Simulation summary

Q: What does DFT (PBEsol) give for Al3Ga5Sb4As4 (space group Amm2, No. 38)?
A: The highest zone-centre vibration of the computed cell is 341.1 cm⁻¹ and the energy of mixing from Ga5Al3Sb8 and Ga5Al3As8 in the Amm2 structure is 31.93 meV/atom.

Q: What does DFT (r2SCAN) give for AlGa3PSb3 (space group Pmm2, No. 25)?
A: The lattice constant a is 4.220 Å, the lattice constant b is 4.228 Å, the lattice constant c is 11.93 Å, the density is 4.936 g/cm³ and the mean distance to the nearest neighbour is 2.563 Å.

Q: What does mBEEF give for ZnRh5 (space group P4/mmm, No. 123) (+2.4% biaxial strain in the (001) plane, other dimensions held)?
A: The calculated band gap is 0.00 eV.

Task: estimate the hybrid DFT (HSE06) result for Ca3W2N6 (space group I4/mmm) (-1.2% biaxial strain in the (001) plane).
Answer: calculated band gap 0.00 eV

Task: estimate the r2SCAN+SOC result for Al4Mo (space group R-3m, No. 166).
Answer: volume 15.9 Å³ per atom

Task: estimate the PET-MAD-S 1.6 (machine-learned potential) result for HgCd3STe3 (space group P3m1, No. 156) (-1% uniaxial strain along [11-20]).
Answer: lowest optical phonon at the zone centre (negative if imaginary) 20.17 cm⁻¹

Task: estimate the DFT (PBEsol) result for Pb3GeSSe3 (space group Cm, No. 8).
Answer: lowest optical phonon at the zone centre (negative if imaginary) 29.55 cm⁻¹

Q: What does DFT (PBEsol) give for KRbO (space group F-43m, No. 216)?
A: The energy of formation is -1.03 eV per atom.

Task: estimate the DFT (PBEsol) result for Mo2GaC MAX phase (space group P63/mmc).
Answer: volume 13.0 Å³ per atom

Q: What does DD-r2SCANH give for LiNbO3-type TiMgO3 (-1% biaxial strain in the (10-10) plane)?
A: The calculated smallest direct gap is 6.035 eV.
In the lab, unstrained TiMgO3 (R-3) shows a band gap of 3.7 eV (298 K).

Q: What does r2SCAN+rVV10 give for PtSn2S6 (space group P-31m, No. 162) (remark: doubtful)?
A: The hole mass (harmonic mean over directions) is 1.348 m_e.

Task: estimate the vdW-DF2 result for Li6PO5I (space group F-43m, No. 216).
Answer: volume 12.0 Å³ per atom

Q: What does hybrid DFT (HSE06) give for C (space group Fd-3m) (-2.4% uniaxial strain along [111])?
A: The calculated smallest direct gap is 6.785 eV.
In experiments on unstrained C (diamond, Fd-3m), the smallest direct gap is 7.3 eV.

Q: What does DFT (PBEsol) give for CuNiTi4 (space group P4/mmm, No. 123)?
A: The resistivity times mean free path, ρλ (in the basal plane) is 11.30 10⁻¹⁶ Ω m², the resistivity times mean free path, ρλ (along c) is 29.39 10⁻¹⁶ Ω m², the Poisson's ratio (Hill average) is 0.317, the longitudinal speed of sound in a polycrystal is 6.133 km/s, the transverse speed of sound in a polycrystal is 3.178 km/s and the elastic Debye temperature is 434.5 K.

Task: estimate the MN15-L result for LiO8 (space group Cm, No. 8) (+4.5% shear strain between [010] and [100]).
Answer: calculated band gap 0.00 eV

Q: What does HSE06+D3(BJ) give for Ga4TeSeS2 (space group R3m)?
A: The energy of formation is -0.64 eV per atom.